Calculated properties

Compound & Symmetry & Method & Result \\
\hline
GdO2 & C2/m & r2SCAN meta-GGA & net spin moment 0.00 μB per atom \\
AgMgCaSr & F-43m & r2SCAN meta-GGA & average partial charge on strontium by Bader partitioning 1.20 e; average partial charge on calcium by Bader partitioning 1.25 e; average partial charge on magnesium by Bader partitioning -0.79 e; average partial charge on silver by Bader partitioning -1.65 e \\
Ga4IrCa & Pmma & r2SCAN meta-GGA & E_form -0.55 eV atom⁻¹ \\
BiCmO3 & C2/m & r2SCAN meta-GGA & Cm-site μ_spin magnitude (incl. SO coupling) 6.23 μB \\